{"compound": "Y2Rh2Zn", "space_group": "C2/c", "method": "r²SCAN", "size of the Zn NMR quadrupolar coupling CQ [MHz]": 19.8, "highest Zn NQR frequency [MHz]": 5.82}
{"compound": "C₄H₁₄Cl₂N₂O", "space_group": "C2/c", "method": "r²SCAN+rVV10", "size of the N NMR quadrupolar coupling CQ [MHz]": 1.20, "highest N NQR frequency [MHz]": 1.16, "chlorine electric field gradient (Vzz) [×10²¹ V/m²]": 2.49, "asymmetry parameter of the electric field gradient at Cl": 0.77, "size of the Cl NMR quadrupolar coupling CQ [MHz]": 4.91, "highest Cl NQR frequency [MHz]": 2.69}
{"compound": "GaIn₃Na₄O₈", "space_group": "R-3m", "method": "r²SCAN", "size of the Ga NMR quadrupolar coupling CQ [MHz]": 7.27, "highest Ga NQR frequency [MHz]": 3.64}
{"compound": "ZnMgSeS", "space_group": "P3m1", "method": "r²SCAN", "size of the S NMR quadrupolar coupling CQ [MHz]": 5.46, "highest S NQR frequency [MHz]": 2.73}